Calculated properties

r2SCAN meta-GGA run on GaRh2YBC (Fmm2) finished: calculated density = 7.390 g/cm³, avg. NN distance rNN = 1.995 Å, average nearest-neighbor distance for boron atoms = 1.522 Å, average nearest-neighbor distance for gallium atoms = 1.892 Å
r2SCAN meta-GGA run on SbGa3P3As (R3m) finished: calculated density = 4.481 g/cm³, avg. NN distance rNN = 2.418 Å, cell length a = 3.874 Å, lattice constant c = 42.67 Å, average distance from the Sb site to its 4 nearest neighbors = 2.816 Å
r2SCAN meta-GGA run on CaAgSi3 (I4mm) finished: calculated density = 4.123 g/cm³, avg. NN distance rNN = 2.630 Å, cell length a = 4.275 Å, lattice constant c = 10.23 Å, average distance from the Ag site to its 5 nearest neighbors = 2.539 Å
r2SCAN meta-GGA run on AuB (I4/mmm) finished: calculated density = 11.97 g/cm³, avg. NN distance rNN = 1.958 Å, cell length a = 4.184 Å, lattice constant c = 6.588 Å, average distance from the Au site to its 4 nearest neighbors = 2.244 Å
r2SCAN meta-GGA run on Y2TiInN (P4/mmm) finished: calculated density = 5.869 g/cm³, avg. NN distance rNN = 2.456 Å, cell length a = 4.920 Å, lattice constant c = 4.144 Å, average distance from the Ti site to its 2 nearest neighbors = 2.072 Å
r2SCAN+rVV10 run on CoPS4 (C2/m) finished: calculated density = 3.514 g/cm³, avg. NN distance rNN = 2.219 Å, cell length a = 11.49 Å, length of lattice vector b = 3.248 Å, lattice constant c = 5.615 Å, lattice parameter β (conventional cell) = 100.3 degrees
r2SCAN meta-GGA run on zirconium vanadium boride (ZrVB4) (P6/mmm) finished: calculated density = 5.709 g/cm³, avg. NN distance rNN = 1.992 Å, cell length a = 3.076 Å, lattice constant c = 6.583 Å, average distance from the Zr site to its 12 nearest neighbors = 2.527 Å
r2SCAN meta-GGA run on CaZrP2O8 (C2/m) finished: calculated density = 3.377 g/cm³, avg. NN distance rNN = 1.639 Å, cell length a = 8.201 Å, length of lattice vector b = 5.353 Å, lattice constant c = 7.197 Å, lattice parameter β (conventional cell) = 90.28 degrees